Simulation summary

## Mg8Zn3GaSe12 [Cm, No. 8]
r²SCAN results
minimum directional electron effective mass: 0.25 m₀
electron effective mass in the heaviest direction: 0.96 m₀
CB to CB+1 separation ΔE at the CBM k-point: 0.58 eV
smallest vertical gap to the next band up among states near the conduction band edge: 0.57 eV
absolute CBM offset between spin channels: 0.00 eV
minimum eigenvalue of the hole effective-mass tensor: 0.44 m₀

## Sr3ONF [Pnma]
a calculation of effective masses (r²SCAN on HSE06's structure, without spin-orbit coupling) results
minimum directional electron effective mass: 0.52 m₀
electron effective mass in the heaviest direction: 0.69 m₀
electron DOS mass: 1.10 m₀
CB to CB+1 separation ΔE at the CBM k-point: 0.02 eV
smallest vertical gap to the next band up among states near the conduction band edge: 0.00 eV
absolute CBM offset between spin channels: 0.00 eV